{"compound": "Ge2AsP", "system": "2D sheet", "method": "rSCAN", "remark": "doubtful", "ionization potential [eV]": 5.65}
{"compound": "HgZnS2", "space_group": "P3m1", "system": "(11-20) surface, 7.9 Å film", "method": "DFT (LDA)", "ionization potential [eV]": 5.92}
{"compound": "MgCd2Cl6", "space_group": "P-31m", "system": "sheet, 2 layers", "method": "revPBE+D3(BJ)", "ionization potential [eV]": 8.01}
{"compound": "(0001) ilmenite-type LiTaO3 surface", "space_group": "#148", "system": "film 9.7 angstroms in thickness", "method": "DFT-PBE", "ionization potential [eV]": 6.75}
{"compound": "LiOH", "system": "sheet", "method": "SCAN", "ionization potential [eV]": 5.42}
{"compound": "tetragonal CdTeMoO6", "space_group": "#113", "system": "2D sheet, 1-layer", "method": "PBE+D3(BJ)", "ionization potential [eV]": 8.06}
{"compound": "(0 0 1) scheelite-type AgReO4 surface", "system": "film 11.3 angstroms in thickness", "method": "SCAN", "ionization potential [eV]": 7.35}
{"compound": "orthorhombic SnGeSe2", "space_group": "#26", "system": "2D sheet, 1-layer", "method": "DFT-PBE", "remark": "doubtful", "ionization potential [eV]": 4.70}
{"compound": "(1 0 0) monoclinic GeSiN2O surface", "space_group": "#4", "system": "film 4.8 angstroms in thickness", "method": "DFT-PBE", "ionization potential [eV]": 7.05}
{"compound": "3R-MoSSe", "space_group": "#160", "system": "2D sheet, 2L", "method": "rev-vdW-DF2", "remark": "doubtful", "ionization potential [eV]": 4.72}
{"compound": "(11-20) rhombohedral In2GaAl2As5 surface", "space_group": "#160", "system": "film 4.1 angstroms in thickness", "method": "DFT-r2SCAN", "ionization potential [eV]": 5.61}
{"compound": "InNbP2Br2", "space_group": "Pm", "system": "sheet, 2 layers", "method": "PBE+D3(BJ)", "remark": "doubtful", "ionization potential [eV]": 5.77}
{"compound": "(0 1 0) monoclinic Al3NPSb surface", "space_group": "#8", "system": "film 3.6 angstroms in thickness", "method": "DFT-PBEsol", "ionization potential [eV]": 5.59}
{"compound": "hexagonal BN", "space_group": "#187", "system": "2D sheet, 4L", "method": "rVV10", "remark": "doubtful", "ionization potential [eV]": 5.90}
{"compound": "(1 0 0) tetragonal Li2ScInO4 surface", "space_group": "#119", "system": "film 10.6 angstroms in thickness", "method": "DFT-r2SCAN", "ionization potential [eV]": 5.44}
{"compound": "(11-20) rhombohedral In4GaAs5 surface", "space_group": "#160", "system": "film 6.4 angstroms in thickness", "method": "DFT-r2SCAN", "ionization potential [eV]": 5.14}
{"compound": "MgO", "system": "(001) slab, approximately 10 Å thick, with Ge on the outermost Mg sites", "method": "DFT-HSE06", "ionization potential [eV]": 5.60}
{"compound": "orthorhombic WMoTe4", "space_group": "#59", "system": "2D sheet, 2L", "method": "DFT-PBE", "ionization potential [eV]": 4.64}
{"compound": "Si3GeSn2", "space_group": "Cm", "system": "(010) surface, 8.2 Å film, hydrogen-capped", "method": "DFT-PBE", "ionization potential [eV]": 4.56}
{"compound": "(1 1 0) tetragonal HfTiO4 surface", "space_group": "#141", "system": "film 7.1 angstroms in thickness", "method": "DFT-PBEsol", "ionization potential [eV]": 7.55}
{"compound": "AlInO3", "space_group": "R3c", "system": "(11-20) surface, 5.2 Å film", "method": "DFT-PBEsol", "ionization potential [eV]": 6.47}
{"compound": "(11-20) trigonal Ga2AlP2Sb surface", "space_group": "#156", "system": "film 4.1 angstroms in thickness", "method": "DFT-PBE", "ionization potential [eV]": 5.45}
{"compound": "(0 1 0) orthorhombic Mg4ZnO5 surface", "space_group": "#71", "system": "film 6.3 angstroms in thickness", "method": "DFT-PBEsol", "ionization potential [eV]": 4.95}
{"compound": "(0 1 0) orthorhombic Mg5ZnO6 surface", "space_group": "#65", "system": "film 19.0 angstroms in thickness", "method": "DFT (LDA)", "ionization potential [eV]": 4.65}
{"compound": "β-InSe", "system": "2D sheet, 3L", "method": "r²SCAN+D3(BJ)-ATM+SOC", "ionization potential [eV]": 5.76}
{"compound": "(0 0 1) tetragonal rutile SnO2 surface", "system": "film 4.9 angstroms in thickness", "method": "revPBE+D3(BJ)", "ionization potential [eV]": 6.16, "lab value": "SnO2 (P42/mnm): ionisation energy = 8.6 eV"}
{"compound": "TiO2", "system": "(110) film, about 10 Å thick", "method": "DFT-PBEsol", "ionization potential [eV]": 7.42}
{"compound": "(0 1 0) orthorhombic GaAl2Bi3 surface", "space_group": "#44", "system": "film 20.2 angstroms in thickness", "method": "r²SCAN+D4", "ionization potential [eV]": 4.35}
{"compound": "(10-10) wurtzite AlAs surface", "space_group": "#186", "system": "film 17.4 angstroms in thickness", "method": "DFT-PBEsol", "ionization potential [eV]": 5.35, "lab value": "AlAs (F-43m): ionisation energy = 6 eV"}
{"compound": "(0 1 0) orthorhombic Si2As2O surface", "space_group": "#36", "system": "film 12.6 angstroms in thickness", "method": "HSE06@PBE", "ionization potential [eV]": 5.32}
{"compound": "(0 1 0) monoclinic YScN2 surface", "space_group": "#12", "system": "film 5.0 angstroms in thickness", "method": "DFT-PBEsol", "ionization potential [eV]": 3.14}
{"compound": "rhombohedral CdCl2", "space_group": "#166", "system": "2D sheet, 2L", "method": "PBEsol+D3(BJ)", "ionization potential [eV]": 7.74}